First-principles data

Compound  Symmetry  System  Method  Result
Ta₂N (ditantalum nitride)  P3̄1m  (101̄0) face, film 13.7 angstroms in thickness  PBEsol  average nearest-neighbor distance ⟨d_NN⟩ 2.106 Å; film thickness measured between the outermost atomic centers 12.14 Å; shortest nearest-neighbor distance 1.997 Å
CuCrSe₂ (copper chromium diselenide)  R3m  (112̄0) face, film 5.5 angstroms in thickness  PBEsol  net magnetic moment μ 0.75 μB per atom